Relaxed structures from a DFT study of the gas-phase insertion Pt(MeCp)(CH3)3 + SiHCl → Pt(SiHClCH3)(MeCp)(CH3)2

They can include metastable forms and fragments. Learned potentials proposed many of the starting structures.

A free molecule (9 C, 1 Cl, 17 H, 1 Pt and 1 Si atoms, singlet), relaxed in ωB97X-D3(BJ):
29
pbc="F F F"
Pt 0.153 0.091 -0.086
C 2.153 0.595 -0.224
H 2.77 -0.173 0.268
H 2.409 1.573 0.213
H 2.42 0.634 -1.291
C -0.231 1.869 -1.054
H 0.548 2.628 -0.903
H -0.282 1.636 -2.13
H -1.198 2.289 -0.735
C -1.774 -0.886 -2.77
H -0.995 -0.836 -3.545
H -2.25 0.103 -2.696
H -2.54 -1.604 -3.103
C -1.197 -1.305 -1.451
C -1.802 -1.075 -0.161
H -2.764 -0.596 0.016
C -0.968 -1.675 0.834
H -1.17 -1.696 1.904
C 0.188 -2.191 0.182
H 1.016 -2.712 0.661
C 0.023 -1.985 -1.236
H 0.728 -2.284 -2.011
C 1.219 0.585 3.158
H 1.198 1.212 4.062
H 0.803 -0.402 3.409
H 2.267 0.449 2.847
Si 0.242 1.376 1.781
H 0.733 2.756 1.55
Cl -1.699 1.625 2.512

The reactants' complex (9 C, 1 Cl, 17 H, 1 Pt and 1 Si atoms, singlet), relaxed in ωB97X-D3(BJ):
29
pbc="F F F"
Pt 0.239 -0.29 -0.361
C 0.125 -0.642 -2.396
H 0.101 -1.728 -2.566
H -0.799 -0.189 -2.786
H 0.984 -0.215 -2.927
C 2.165 -0.984 -0.696
H 2.097 -1.897 -1.307
H 2.654 -1.238 0.255
H 2.774 -0.237 -1.222
C 0.584 1.632 -1.055
H 0.499 2.368 -0.24
H -0.192 1.87 -1.8
H 1.573 1.726 -1.522
C -2.195 1.569 1.091
H -2.983 1.568 1.861
H -2.641 1.901 0.143
H -1.428 2.296 1.395
C -1.599 0.201 0.959
C -0.56 -0.345 1.796
H -0.134 0.13 2.673
C -0.304 -1.687 1.363
H 0.44 -2.353 1.797
C -1.159 -1.974 0.267
H -1.208 -2.913 -0.283
C -1.963 -0.801 0.022
H -2.719 -0.695 -0.756
Si 2.145 1.192 1.328
H 1.005 1.926 2.039
Cl 2.503 -0.191 2.927
